Within HSE06 ΔSCF, a C atom (bonded to 1 F at 1.42 Å and 3 Si at 1.87 to 1.89 Å; bonded to the added F; 0.9 Å into the 4H-SiC from the interface at the C face (000-1) of 4H-SiC) at a C dangling bond (backed by three Si) with added F (charge 0; 0.2 Å into the 4H-SiC from the interface at the C face (000-1) of 4H-SiC) in a stack of SiO$_2$ on the (0001) and (000-1) surfaces of 4H-SiC (remark: atoms' shifts narrowly missed their lab check; one small model of the interface) is found to have a C 1s core-level shift relative to the same atom in the defect-free structure of 1.98 eV.
Within HSE06 ΔSCF on r2SCAN+rVV10 geometries, a C atom (bonded to O and 2 C, and to O of the surface) of intact adsorbed hexafluoroacetylacetone (enol) on bare hexagonal La2O3(0001) (coverage 0.83 per nm²) (remark: not checked against measurements; a little less sure, as it converged slowly) is found to have a C 1s core-level shift vs. gas-phase hexafluoroacetylacetone (reference C bonded to O and 2 C, 1.23, 1.43 and 1.54 Å from its non-H neighbours) of -1.44 eV.
A C atom (bonded to H, O and 2 C) of intact adsorbed AlMe2(OiPr) on TiN(111), with a full layer of NH in the places of the next N (coverage 1.08 per nm²) was studied in r2SCAN ΔSCF on r2SCAN+rVV10 geometries (remark: not checked against measurements; an idealized termination; the hole is probably overscreened in this small cell), where its core-level C 1s binding-energy shift (relative to C bonded to H, O and 2 C in gaseous AlMe2(OiPr), after adding the adsorbate-free surface's work function) equals -2.28 eV and its final-state (screening) part of the C 1s shift (relative to C bonded to H, O and 2 C in gaseous AlMe2(OiPr), after adding the adsorbate-free surface's work function) equals -1.10 eV.
Within r2SCAN ΔSCF on r2SCAN+rVV10 geometries, a C atom (in C3H9OSi; bonded to 3 H and C) of the adsorbed product of the step O-H* + SiHMe(OEt)2 → O-SiHMe(OEt)* + EtOH on amorphous SiO$_2$ surface at a coverage of 4.1 OH per nm² (at a coverage of 0.69/nm²) (remark: not checked against measurements; one small patch, and a learned potential made the glass; the surface is metastable, as it has a lower form; the product may have lower forms) is found to have a core-level C 1s binding-energy shift (relative to C bonded to 3 H and C in gaseous SiHMe(OEt)2) of -0.17 eV, an initial-state part of the C 1s shift (relative to C bonded to 3 H and C in gaseous SiHMe(OEt)2) of 0.54 eV and a final-state (screening) part of the C 1s shift (relative to C bonded to 3 H and C in gaseous SiHMe(OEt)2) of -0.71 eV.
The (Ti$_\text{Si}$–H$_\text{i}$) defect complex in 4H-silicon carbide (4H polytype, charge +1, on the Si site with 4 C at 1.88 to 1.89 Å, atom: C with 1 H at 1.08 Å and 3 Si at 1.87 Å, 1.1 Å from the defect) was studied in HSE06 ΔSCF on r2SCAN geometries (remark: such values missed their lab check; it made C-H's shift too negative), where its C 1s BE shift referenced to the same crystallographic site in the pristine host equals 0.81 eV and its C 1s binding energy minus its site-averaged value in the defect-free lattice equals 0.84 eV.
A C atom (bonded to 3 H and Al; one of 2 alike) of intact adsorbed AlMe2Cl on (10$\bar{1}$0) surface of AlN with one OH group bound to each outermost aluminum atom and one hydrogen atom to each outermost nitrogen atom (at a coverage of 1.08/nm²) was studied in HSE06 ΔSCF on r2SCAN+rVV10 geometries (remark: not checked against measurements; the surface is metastable, as it has a lower form), where its C 1s core-level shift (CLS) referenced to C coordinated by 3 H and Al in the free AlMe2Cl molecule equals -2.06 eV.
Within HSE06 ΔSCF on r2SCAN+rVV10 geometries, a C atom (in C12H15HfO; bonded to 3 C and Hf; one of 2 alike) of the adsorbed product of the step O-Hf(MeCp)2(OMe)* + H2O → O-Hf(MeCp)2(OH)* + MeOH (earlier: Hf(MeCp)2Me(OMe) binds at O-H and loses Me as CH4) on hydroxylated monoclinic HfO2(-111), with 2.3 terminal OH and 2.3 bridging OH per nm² (coverage 0.76 per nm²) (remark: not checked against measurements; the product may have lower forms) is found to have a core-level C 1s binding-energy shift (relative to C bonded to 3 C and Hf in gaseous Hf(MeCp)2Me(OMe)) of -0.10 eV.
A C atom (in C3H8AlO2; bonded to 3 H and C; one of 2 alike) of the adsorbed product of the step O-AlMe(OiPr)* + H2O → O-Al(OH)(OiPr)* + CH4 (earlier: AlMe2(OiPr) monomer binds at O-H and loses Me as CH4) on hydroxylated α-Al2O3(0001), with 15.3 bridging OH per nm² (coverage 0.73 per nm²) was studied in HSE06 ΔSCF on r2SCAN+rVV10 geometries (remark: not checked against measurements; the product may have lower forms), where its C 1s core-level shift with respect to C bound to 3 H and one C in gas-phase dimethylaluminum isopropoxide (DMAI) equals -1.67 eV.
A C atom (bonded to 2 H, C and Si) of intact adsorbed (3-aminopropyl)triethoxysilane on Ru(0001) slab with H adatoms in threefold fcc sites at full monolayer coverage (at a coverage of 0.63/nm²) was studied in PBEsol ΔSCF on r2SCAN+rVV10 geometries (remark: not checked against measurements; at best metastable, as a reacted form is lower; the hole is probably overscreened in this small cell), where its core-level C 1s binding-energy shift (relative to C bonded to 2 H, C and Si in gaseous APTES, after adding the adsorbate-free surface's work function) equals 0.09 eV.
A C atom (bonded to 2 H, C and S; one of 2 alike) of gaseous diethyl sulfide (Et2S) (single molecule in vacuum) was studied in CCSD(T) with a fixed core hole on r2SCAN+rVV10 geometries, where its ΔBE(C 1s) vs. gas-phase CH$_4$ (reference C bonded to 4 H) equals 0.18 eV.
A C atom (in C8H20N2Si; bonded to 3 H and C; 3.1 Å above the adsorbate-free surface's top heavy atom; one of 2 alike) of reacted SiH2(NEt2)2 (split into C8H21N2Si (on Mo) and H (on Mo)) on bare (110)-oriented molybdenum surface (at a coverage of 0.65/nm²) was studied in r2SCAN ΔSCF on r2SCAN+rVV10 geometries (remark: not checked against measurements; other products may be lower), where its core-level C 1s binding-energy shift (relative to C bonded to 3 H and C in gaseous SiH2(NEt2)2, after adding the adsorbate-free surface's work function) equals -0.90 eV, its initial-state part of the C 1s shift (relative to C bonded to 3 H and C in gaseous SiH2(NEt2)2, after adding the adsorbate-free surface's work function) equals 1.55 eV and its final-state (screening) part of the C 1s shift (relative to C bonded to 3 H and C in gaseous SiH2(NEt2)2, after adding the adsorbate-free surface's work function) equals -2.45 eV.
A C atom (bonded to 2 F, and to 2 Al of the surface) of intact adsorbed CF2 on bare (111)-oriented aluminum surface (at a coverage of 0.91/nm²) was studied in PBEsol ΔSCF on r2SCAN+rVV10 geometries (remark: not checked against measurements; at best metastable, as a reacted form is lower), where its C 1s BE shift from C with 2 bonded F neighbors in CF$_2$ vapor (WF of the adsorbate-free surface added) equals -7.74 eV.